First-principles data

H-terminated Si(110) (apart from the reaction site), band of the bend of H bonded to Ge and Si (mixed with the bend of SiH bonded to three Si; the lower in wavenumber of 2 such; one mode per cell) at the reacting site after the step GeH3* → GeH* + H2(g) (at two bonded surface atoms (Si-GeH3 and Si-H)), cell area 1.3 nm² by r2SCAN+rVV10 (remark: the product may have lower forms) → contribution of the assigned motion to the band 46 %
AlN(10-10) fully covered with Al–NH2 and N–H groups (one adsorbate per top-layer Al or N), band of the wag of NH2 bonded to Al (3 modes per cell) at the reacting site after the step N-H* + MoO2Cl2 → N-MoO2Cl* + HCl, cell area 0.9 nm² by r2SCAN+rVV10 (remark: the product may have lower forms; less sure, as it couples to atoms that were held) → contribution of the assigned motion to the band 58 %
OH-terminated α-cristobalite SiO2(101) with 4.9 single Si-OH groups per nm², band of the bend of OH bonded to Hf and Si (one mode per cell) at the reacting site after the step O-HfCl3* + H2O → O-HfCl2(OH)* + HCl (earlier: HfCl4 binds at O-H and loses Cl as HCl), cell area 1.6 nm² by r2SCAN+rVV10 (remark: the product may have lower forms) → contribution of the assigned motion to the band 69 %
hydroxylated α-Al2O3(0001) slab bearing 15.3 bridging OH per square nanometer of surface, band of the rock of CH3 bonded to C (the lower in wavenumber of 2 such; 2 modes per cell) at the reacting site after the step O-H* + Hf(MeCp)2Me(OMe) → O-Hf(MeCp)2(OMe)* + CH4, cell area 1.4 nm² by r2SCAN+rVV10 (remark: the product may have lower forms) → contribution of the assigned motion to the band 65 %
hydroxylated (-111) surface of monoclinic HfO2 with 2.3 terminal OH/nm² and 2.3 bridging OH/nm², band of the Hf-O stretch of OH bonded to Hf (mixed with the motion of the slab's own bonds; one mode per cell) at the reacting site before the step O-H* + HfBr4 → O-HfBr3* + HBr, cell area 1.3 nm² by r2SCAN+rVV10 (remark: less sure, as it couples to atoms that were held) → contribution of the assigned motion to the band 41 %